First-principles data

scalar-relativistic Hartree-Fock gives a free pair of neutral potassium and osmium atoms (lowest state found, referenced to the free atoms) (remark: not checked against measurements; lacks spin-orbit coupling, which matters here) an E_int at R = 1 Å of 147.8 eV, an E_int at R = 1.1 Å of 95.78 eV, an E_int at R = 1.2 Å of 63.66 eV, an E_int at R = 1.3 Å of 43.09 eV, an E_int at R = 1.4 Å of 29.38 eV and an E_int at R = 1.5 Å of 20.09 eV. scalar-relativistic MP2 predicts that a free pair of neutral phosphorus and nickel atoms (lowest state found, referenced to the free atoms) (remark: not checked against measurements; less sure, as one determinant describes the pair poorly) has an E_int at R = 1.5 Å of 1.511 eV. scalar-relativistic r2SCAN predicts that an isolated pair of neutral Na and S atoms (lowest electronic state found, relative to the separate atoms) (remark: not checked against measurements) has an E_int at R = 0.125 Å of 9074.0 eV, an E_int at R = 0.15 Å of 6689.1 eV, an E_int at R = 0.2 Å of 3939.0 eV, an E_int at R = 0.25 Å of 2477.6 eV, an E_int at R = 0.3 Å of 1648.2 eV and an E_int at R = 0.35 Å of 1155.6 eV. scalar-relativistic MP2 gives a free pair of neutral chlorine and iridium atoms (lowest state found, referenced to the free atoms) (remark: not checked against measurements) an E_int at R = 0.4 Å of 3532.9 eV, an E_int at R = 0.45 Å of 2490.8 eV, an E_int at R = 0.5 Å of 1793.1 eV, an E_int at R = 0.6 Å of 993.0 eV, an E_int at R = 0.7 Å of 585.8 eV and an E_int at R = 0.8 Å of 353.4 eV. scalar-relativistic CCSD(T) gives an isolated pair of neutral S and Ta atoms (lowest electronic state found, relative to the separate atoms) (remark: not checked against measurements) an E_int at R = 0.45 Å of 2251.1 eV, an E_int at R = 0.5 Å of 1612.3 eV, an E_int at R = 0.6 Å of 877.3 eV, an E_int at R = 0.7 Å of 516.7 eV and an E_int at R = 0.8 Å of 318.5 eV. scalar-relativistic MP2 predicts that a free pair of neutral titanium and tungsten atoms (lowest state found, referenced to the free atoms) (remark: not checked against measurements) has an E_int at R = 0.9 Å of 207.0 eV. scalar-relativistic ωB97M-V predicts that a free pair of neutral germanium and lanthanum atoms (lowest state found, referenced to the free atoms) (remark: not checked against measurements) has an E_int at R = 0.7 Å of 844.6 eV, an E_int at R = 0.8 Å of 507.8 eV, an E_int at R = 0.9 Å of 312.8 eV, an E_int at R = 1 Å of 201.3 eV, an E_int at R = 1.1 Å of 133.9 eV and an E_int at R = 1.2 Å of 90.30 eV. scalar-relativistic CCSD(T) predicts that a free pair of neutral nitrogen and mercury atoms (lowest state found, referenced to the free atoms) (remark: not checked against measurements) has an E_int at R = 0.5 Å of 884.7 eV, an E_int at R = 0.6 Å of 490.9 eV, an E_int at R = 0.7 Å of 280.4 eV, an E_int at R = 0.8 Å of 165.9 eV, an E_int at R = 0.9 Å of 101.2 eV and an E_int at R = 1 Å of 62.85 eV. scalar-relativistic ωB97M-V gives a free pair of neutral ruthenium and antimony atoms (lowest state found, referenced to the free atoms) (remark: not checked against measurements) an E_int at R = 1.4 Å of 45.30 eV, an E_int at R = 1.5 Å of 28.41 eV, an E_int at R = 1.6 Å of 17.30 eV, an E_int at R = 1.8 Å of 5.191 eV, an E_int at R = 2 Å of 0.169 eV and an E_int at R = 2.2 Å of -1.555 eV. scalar-relativistic r2SCAN predicts that a free pair of neutral titanium and molybdenum atoms (lowest state found, referenced to the free atoms) (remark: not checked against measurements; r2SCAN's free Ti atom has a configuration that isn't the lowest in CCSD(T)) has an E_int at R = 1.5 Å of 3.775 eV, an E_int at R = 1.6 Å of 0.537 eV, an E_int at R = 1.8 Å of -1.570 eV and an E_int at R = 2 Å of -1.968 eV. scalar-relativistic Hartree-Fock gives a free pair of neutral hydrogen and rubidium atoms (lowest state found, referenced to the free atoms) (remark: not checked against measurements) an E_int at R = 0.25 Å of 486.0 eV, an E_int at R = 0.3 Å of 330.3 eV, an E_int at R = 0.35 Å of 237.7 eV, an E_int at R = 0.4 Å of 177.7 eV, an E_int at R = 0.45 Å of 135.8 eV and an E_int at R = 0.5 Å of 105.1 eV. scalar-relativistic Hartree-Fock predicts that a free pair of neutral strontium and niobium atoms (lowest state found, referenced to the free atoms) (remark: not checked against measurements) has an E_int at R = 0.7 Å of 777.4 eV, an E_int at R = 0.8 Å of 492.8 eV, an E_int at R = 0.9 Å of 319.0 eV, an E_int at R = 1 Å of 209.5 eV, an E_int at R = 1.1 Å of 139.0 eV and an E_int at R = 1.2 Å of 92.49 eV.